DFT results

Q: What does r²SCAN give for neutral Se on the P site in AlPSe$_{3}$ (C2/m, #12) (30-atom cell, chemical potentials of the pure elements) (remark: doubtful: it includes the strain energy of another functional's geometry)?
A: The formation energy E$_{f}$ is 0.9 eV.

Q: What does r²SCAN+SOC give for neutral interstitial Ag in Y$_{4}$Ag (I4/m, #87) (supercell size: 25 atoms, chemical potential limit: Ag-rich) (remark: doubtful: it includes the strain energy of another functional's geometry)?
A: The formation energy E$_{f}$ is 0.6 eV.

Q: What does MS-PBEl give for a neutral missing Ga atom (site 1 of 2) in ordered In$_{0.5}$Ga$_{0.5}$Sb (C222, #21) (36-atom cell, chemical potentials of the pure elements) (remark: doubtful: it includes the strain energy of another functional's geometry)?
A: The formation energy E$_{f}$ is 0.6 eV.

Task: estimate the HSE result for a neutral missing Hf atom (site 1 of 2) in HfTaNbN$_{3}$ (P3m1, #156) (48-atom cell, chemical potentials of the pure elements) (remark: doubtful: it includes the strain energy of another functional's geometry).
Answer: formation energy E$_{f}$ 1.4 eV

Q: What does PET-OMat-S (machine-learned potential) give for a neutral Cu vacancy in Cu3In7 (Im-3m) (40-atom cell, Cu-rich)?
A: The formation energy E$_{f}$ is 0.1 eV.

Task: estimate the r²SCAN result for neutral Cu on the Ti site (6-fold site) in Ti$_{10}$CuSb$_{5}$ (C2, #5) (32-atom cell, chemical potentials of the pure elements).
Answer: formation energy E$_{f}$ 1.5 eV

Q: What does GGA-PBEsol give for a neutral missing Au atom (8-fold site) in Sc$_{6}$Au$_{5}$Ga (C2/m, #12) (36-atom cell, chemical potentials of the pure elements)?
A: The formation energy E$_{f}$ is 1.9 eV.

Task: estimate the DFT-LDA result for neutral Te on the Sb site in La$_{6}$Sb$_{2}$AsTe$_{3}$ (P$\bar{1}$, #2) (36-atom cell, chemical potentials of the pure elements) (remark: doubtful: it includes the strain energy of another functional's geometry).
Answer: formation energy E$_{f}$ -0.6 eV